{"compound": "CaGa2O4", "space_group": "#33", "method": "r2SCAN", "formation energy [eV/atom]": -2.45}
{"compound": "(0001)-oriented Ag5Al surface", "space_group": "#189", "method": "the study of adsorption in HSE06 (starting from r2SCAN's structures)", "remark": "on one of two sides that nearly tie", "adsorption energy of CO by HSE06 [eV]": -0.15, "adsorption energy of H less that of CO by HSE06 [eV]": 0.06}
{"compound": "Mg3MnO4", "space_group": "#65", "system": "start: HSE06", "method": "spin-polarised G0W0 from HSE06", "margin from the conduction edge up to the lowest empty d level by G0W0 from HSE06 [eV]": 2.01}
{"compound": "KScO2", "space_group": "#33", "method": "r2SCAN", "density [g/cm³]": 2.66, "energy above competing phases [meV/atom]": 92, "cohesive energy [eV/atom]": 5.57, "measured": "KScO2 (α-NaFeO2 type, R-3m): density = 3.46 g/cm³ (powder)"}
{"compound": "HfW2B3", "space_group": "Cmcm", "method": "r2SCAN", "bulk modulus [GPa]": 303}
{"compound": "Y2AcSe4", "space_group": "#63", "method": "r2SCAN", "formation energy [eV/atom]": -2.23}
{"compound": "Na3Ga(HPO4)(PO4)(OH)", "space_group": "#12", "method": "r2SCAN", "density [g/cm³]": 3.00, "energy above competing phases [meV/atom]": -15, "cohesive energy [eV/atom]": 4.70}
{"compound": "(100)-oriented CdIr2Se4 surface", "space_group": "#227", "method": "r2SCAN", "surface energy [J/m2]": 0.88}